Simulation summary

single gas-phase pair of neutral Ne and As atoms, lowest-energy electronic state found by scalar-relativistic r2SCAN -> energy of the highest occupied orbital at an internuclear distance of 1 Å -3.70 eV, energy of the highest occupied orbital at an internuclear distance of 1.1 Å -3.71 eV, energy of the highest occupied orbital at an internuclear distance of 1.2 Å -3.76 eV, energy of the highest occupied orbital at an internuclear distance of 1.3 Å -3.84 eV, energy of the highest occupied orbital at an internuclear distance of 1.4 Å -3.92 eV, energy of the highest occupied orbital at an internuclear distance of 1.5 Å -4.02 eV
single gas-phase pair of neutral Ba and Re atoms, lowest-energy electronic state found by scalar-relativistic r2SCAN -> energy of the highest occupied orbital at an internuclear distance of 0.9 Å -2.33 eV, energy of the highest occupied orbital at an internuclear distance of 1 Å -2.74 eV, energy of the highest occupied orbital at an internuclear distance of 1.1 Å -3.94 eV, energy of the highest occupied orbital at an internuclear distance of 1.2 Å -5.08 eV, energy of the highest occupied orbital at an internuclear distance of 1.3 Å -4.51 eV, energy of the highest occupied orbital at an internuclear distance of 1.4 Å -4.35 eV
single gas-phase pair of neutral In and Lu atoms, lowest-energy electronic state found by scalar-relativistic r2SCAN -> energy of the highest occupied orbital at an internuclear distance of 0.9 Å -3.81 eV, energy of the highest occupied orbital at an internuclear distance of 1 Å -3.51 eV, energy of the highest occupied orbital at an internuclear distance of 1.1 Å -4.19 eV, energy of the highest occupied orbital at an internuclear distance of 1.2 Å -4.27 eV, energy of the highest occupied orbital at an internuclear distance of 1.3 Å -4.29 eV, energy of the highest occupied orbital at an internuclear distance of 1.4 Å -3.94 eV
an isolated pair of neutral S and Zn atoms, lowest electronic state found by scalar-relativistic r2SCAN -> energy of the highest occupied orbital at an internuclear distance of 0.2 Å -4.11 eV, energy of the highest occupied orbital at an internuclear distance of 0.25 Å -3.91 eV, energy of the highest occupied orbital at an internuclear distance of 0.3 Å -3.65 eV, energy of the highest occupied orbital at an internuclear distance of 0.35 Å -3.13 eV, energy of the highest occupied orbital at an internuclear distance of 0.4 Å -2.92 eV, energy of the highest occupied orbital at an internuclear distance of 0.45 Å -2.79 eV